formula & space group & system & functional & result \\
\hline
CaMg8Tc(CN2)10 & P-3m1 & double counting: fixed, bands: pbesol, kelvin: 600 & PBEsol+DMFT at 600 K with a fixed double counting & proportion of states on the magnetic ions at the poorer edge of the DMFT band gap, defined as 0 if the gap is absent or set by a broad band 0.00 % \\
Rb3Y2(AsO4)3 & C2/c & - & an optimally tuned hybrid (PBE-based, with a spin-orbit correction) & calculated energy difference ΔEg between the smallest direct and fundamental band gaps using the optimally tuned (OT) hybrid 0.05 eV \\